LaCoZn2 [Cmcm]; r2SCAN; log moment slope with log volume: 1.80; hydrostatic bulk modulus: 72.8 GPa
La4Mg7Si6 [C2/m]; r2SCAN; calculated band gap: 0.00 eV
Pb4CdF10 [R-3m]; r2SCAN; volume: 16.4 Å³/atom
LaThNi2 [P21/m]; r2SCAN; quadrupole coupling size (Th): 1225 MHz; highest NQR line (Th): 366 MHz
KCm2F8 [C2/m]; r2SCAN; states at the Fermi level per eV per atom of its element (Cm 6d): 0.031; states at the Fermi level per eV per atom of its element (Cm 5f): 2.58; states at the Fermi level per eV per atom of its element (F 2p): 0.21
K4YPu3O12 [I4/mmm]; r2SCAN; net magnetic moment: 0.25 μB/atom
Ca2NiCu3Ge4 [P-4m2]; r2SCAN; unscreened plasma energy of free electrons: 5.65 eV; least unscreened plasma energy over polarisations: 4.14 eV; lowest plasmon: 14.55 eV; plasmonic quality −ε1/ε2 at 633 nm: 1.1; sunlight absorbed by an opaque piece: 33 %; daylight through a 10 nm film: 45 %
Sc4ZrIn5 [P4/mmm]; r2SCAN; absorption of a small sphere in water (400 to 700 nm): 14 μm²/μm³; absorption of a small sphere in water (700 to 1350 nm): 7.4 μm²/μm³
Ca2Ni3Ge5 [Ibam]; r2SCAN; interband ε2 (0.5 eV): 76; interband ε2 (0.75 eV): 49; interband ε2 (1 eV): 38; interband ε2 (1.25 eV): 25; interband ε2 (1.5 eV): 20; interband ε2 (2 eV): 14
Pt2Ag3Au3 [Pmmm]; r2SCAN; nearest neighbours (Ag–Ag): 2.80 Å; nearest neighbours (Ag–Au): 2.80 Å; nearest neighbours (Pt–Au): 2.80 Å
NaCuTiTeSe2 [P21/m]; r2SCAN; quadrupole coupling size (Cu): 2.57 MHz; highest NQR line (Cu): 1.31 MHz; field gradient Vzz (Ti): -1.72 ×10²¹ V/m²; field gradient's asymmetry (Ti): 0.30; quadrupole coupling size (Ti): 10.3 MHz; highest NQR line (Ti): 2.18 MHz
ScTi3 [Pmmn]; r2SCAN; Curie Weiss temperature: 59 K